Simulation summary

Task: estimate the r2SCAN meta-GGA result for Ge₅SnS₅Te [P3m1] (remark: doubtful: it relaxed to a cell whose proportions differ from the given one's by over 8%).
Answer: formation energy -0.15 eV/atom

Task: estimate the AM05 result for SrMgAu₂ [P4/mmm].
Answer: formation energy -0.61 eV/atom

Task: estimate the vdW-DF3-opt2 result for BeZn3SeTe3 [Pmm2].
Answer: formation energy -0.44 eV/atom

Q: What does PET-MAD-S 1.6 (machine-learned potential) give for AgGaTe₂ [P1]?
A: The formation energy is -0.23 eV/atom.
In the lab, AgGaTe2 (I-42d) shows a formation enthalpy of -119.6 kJ/mol (298 K, EMF).

Task: estimate the DFT (PBEsol) result for AuCuGa₂Te₂Se₂ [C2].
Answer: formation energy -0.27 eV/atom

Task: estimate the DFT (PBEsol) result for Cd₃Hg₅S₆Se₂ [P3m1].
Answer: formation energy -0.35 eV/atom

Q: What does r2SCAN meta-GGA give for ZnCdGa₄O₈ [C2/m]?
A: The formation energy is -1.84 eV/atom.

Task: estimate the r2SCAN meta-GGA result for Cs₂TaSI₅ [I4mm].
Answer: formation energy -1.34 eV/atom

Task: estimate the RPA@r2SCAN result for KIBr₂ [R3̄m].
Answer: formation energy -1.14 eV/atom

Task: estimate the DFT-LDA result for Li₂YSbTe₂Se₂ [P2/m].
Answer: formation energy -0.99 eV/atom

Task: estimate the r2SCAN+rVV10 result for Pt2Mo-type MoNi₂ [Immm].
Answer: formation energy -0.05 eV/atom

Q: What does DFT (PBEsol) give for CdZnSSe [Pm]?
A: The formation energy is -0.65 eV/atom.